We ran PBEsol on rescaled r2SCAN geometries on a free-standing 1.34 nm thick (100) film of TaC (space group Fm-3m) (6 atomic layers) (remark: this method missed its lab check on elements' work functions) and found that its work function Φ is 3.73 eV.

We ran r2SCAN+rVV10 on Cl/Rh(100) with 13.9 Cl atoms nm⁻² adsorbed on the originally clean surface (1.15 nm² surface cell) (remark: a rebuilt layer, which a real surface needn't reach; its electronic state is in doubt; r2SCAN+rVV10's magnetism here may be an artefact; this method missed its lab check on level shifts) and found that its Φ is 6.92 eV and its work function change relative to the unmodified surface is 1.71 eV.

When a freestanding NW (wire axis ∥ [100], D = 0.6 nm) of AlSc (space group No. 221) (wire stoichiometry Al₃Sc₂, 5 atoms in the 1D unit cell) is calculated with DFT (r2SCAN) (remark: this method missed its lab check on elements' work functions; magnetic here, unlike the bulk, perhaps spuriously), the work function Φ is 3.68 eV.

When O/Ir(100) with 6.8 O atoms nm⁻² adsorbed on the originally clean surface (1.18 nm² surface cell) is calculated with rev-vdW-DF2//r2SCAN+rVV10 (remark: r2SCAN+rVV10 missed its lab check on level shifts), the Φ is 6.43 eV and the work function change relative to the unmodified surface is 0.63 eV.

When an unsupported (0001) film with a thickness of 3.01 nm, made of Ti (titanium) (space group No. 194) (13-atomic-layer-thick film) is calculated with RPBE on rescaled r2SCAN geometries (remark: this method missed its lab check on elements' work functions), the work function Φ is 3.98 eV.

When a free-standing 1.29 nm thick (001) film of Pt2Si (space group I4/mmm) (9 atomic layers, both faces Si-terminated) is calculated with PBEsol on rescaled r2SCAN geometries (remark: this method missed its lab check on elements' work functions), the work function Φ is 4.90 eV.

When a freestanding NW (wire axis ∥ [100], D = 0.92 nm) of Al₃Ru₂ (space group No. 139) (wire stoichiometry Al₉Ru₆, 15 atoms in the 1D unit cell) is calculated with DFT (r2SCAN) (remark: this method missed its lab check on elements' work functions), the work function Φ is 4.24 eV.

We ran DFT (r2SCAN) on a freestanding NW (wire axis ∥ [110], D = 1.57 nm) of TaP (tantalum phosphide) (space group No. 109) (wire stoichiometry Ta₂₉P₂₉, 58 atoms in the 1D unit cell) (remark: this method missed its lab check on elements' work functions; partly reconstructed from the ideal cut; magnetic here, unlike the bulk, perhaps spuriously) and found that its work function Φ is 4.20 eV.

When S-adsorbed NiSi(010) (0.9 atoms/nm² on the bare surface, Pnma setting with b shortest) (1.13 nm² surface cell) is calculated with RPBE//r2SCAN+rVV10 (remark: a rebuilt layer, which a real surface needn't reach; the starting surface has a lower form), the Φ is 4.71 eV and the work function change relative to the unmodified surface is 0.16 eV.

When RuAl(110) (Al/Ru termination) with an N,N'-dimethylacetamidinate adlayer (1.01 nm² cell, Me-amd: N,N'-dimethylacetamidinate) is calculated with rev-vdW-DF2, the Φ at 1.0 adsorbates per nm² is 3.80 eV, the average Bader charge per adsorbate at a coverage of 1.0 nm⁻² is -0.40 e, the Φ at 2.0 adsorbates per nm² is 3.22 eV, the average Bader charge per adsorbate at a coverage of 2.0 nm⁻² is -0.46 e, the Φ at 3.0 adsorbates per nm² is 2.77 eV and the average Bader charge per adsorbate at a coverage of 3.0 nm⁻² is -0.58 e.

We ran DFT (r2SCAN) on a freestanding NW (wire axis ∥ [0001], D = 0.82 nm) of VSi₂ (vanadium disilicide) (space group No. 180) (wire stoichiometry V₉Si₁₈, 27 atoms in the 1D unit cell) (remark: this method missed its lab check on elements' work functions; magnetic here, unlike the bulk, perhaps spuriously) and found that its work function Φ is 4.38 eV.

We ran PBEsol on rescaled r2SCAN geometries on an unsupported (100) film with a thickness of 0.74 nm, made of Ni₂Si (dinickel silicide) (space group No. 62) (18 atomic layers, symmetric Ni termination, as-cut d12 = 0.63 Å to the subsurface Ni layer) (remark: this method missed its lab check on elements' work functions) and found that its work function Φ is 4.76 eV.

When a freestanding NW (wire axis ∥ [100], D = 0.98 nm) of PtSi (platinum silicide) (space group No. 62) (wire stoichiometry Pt₁₄Si₁₄, 28 atoms in the 1D unit cell) is calculated with DFT (r2SCAN) (remark: this method missed its lab check on elements' work functions; partly reconstructed from the ideal cut), the work function Φ is 4.84 eV.

When a free-standing 0.83 nm diameter [100] nanowire of Nb3Al (space group Pm-3n) (16 atoms per repeat, as Al4Nb12) is calculated with DFT (r2SCAN) (remark: this method missed its lab check on elements' work functions; magnetic here, unlike the bulk, perhaps spuriously), the work function Φ is 3.92 eV.

We ran DFT (r2SCAN) on a freestanding NW (wire axis ∥ [21̄1̄0], D = 0.98 nm) of Al₃Pt₂ (space group No. 164) (wire stoichiometry Al₁₂Pt₈, 20 atoms in the 1D unit cell) (remark: this method missed its lab check on elements' work functions; partly reconstructed from the ideal cut) and found that its work function Φ is 4.36 eV.

When S/Ag(111) with 10.4 S atoms nm⁻² adsorbed on the originally clean surface (0.86 nm² surface cell) is calculated with RPBE//r2SCAN+rVV10 (remark: a rebuilt layer, which a real surface needn't reach; r2SCAN+rVV10 missed its lab check on level shifts), the Φ is 4.94 eV and the work function change relative to the unmodified surface is 0.68 eV.